Simulation summary

r²SCAN+U predicts that Sr2FeTeO6 (space group P-1) has an electric field gradient V$_{zz}$ at Te of 5.19 ×10²¹ V/m² and an electric field gradient asymmetry η at the tellurium nucleus of 0.06.